Calculated properties

Crystal & Space group & System & Functional & Remark & Result \\
\hline
cubic scandia & - & Co_i migration, path: the lowest for long-range travel, charge +1 & r²SCAN & the supercell may bias an open shell's anisotropy; not checked against measurements & slope of the migration barrier with tensile biaxial strain in the (001) plane (minimum over orientations) -91 meV/%; slope of the migration barrier with tensile biaxial strain in the (001) plane (maximum over orientations) -13 meV/%; slope of the migration barrier with tensile strain under uniaxial stress along [110] (minimum over orientations) -66 meV/%; slope of the migration barrier with tensile strain under uniaxial stress along [110] (maximum over orientations) 56 meV/% \\
CaF2 & Fm-3m & Ti migration by the interstitial mechanism, path: the lowest for long-range travel, charge +2 & PBEsol & the supercell may bias an open shell's anisotropy; not checked against measurements & slope of the migration barrier with tensile biaxial strain in the (001) plane (minimum over orientations) -139 meV/%; slope of the migration barrier with tensile biaxial strain in the (001) plane (maximum over orientations) -55 meV/%; slope of the migration barrier with tensile strain under uniaxial stress along [110] (minimum over orientations) -100 meV/%; slope of the migration barrier with tensile strain under uniaxial stress along [110] (maximum over orientations) 57 meV/% \\
B1 magnesia & - & Fe_i migration, path: the lowest for long-range travel, charge +2 & PBEsol & a rival form or path lies close; the supercell may bias an open shell's anisotropy; not checked against measurements & slope of the migration barrier with tensile biaxial strain in the (001) plane (minimum over orientations) -79 meV/%; slope of the migration barrier with tensile biaxial strain in the (001) plane (maximum over orientations) 19 meV/%; slope of the migration barrier with tensile strain under uniaxial stress along [110] (minimum over orientations) -37 meV/%; slope of the migration barrier with tensile strain under uniaxial stress along [110] (maximum over orientations) 22 meV/% \\
zircon-type hafnium orthosilicate & - & Fe_i migration, path: the lowest for long-range travel along one line, charge +3 & HSE06 & the supercell may bias an open shell's anisotropy; not checked against measurements & slope of the migration barrier with tensile biaxial strain in the (001) plane -56 meV/%; slope of the migration barrier with tensile strain under uniaxial stress along [100] -27 meV/% \\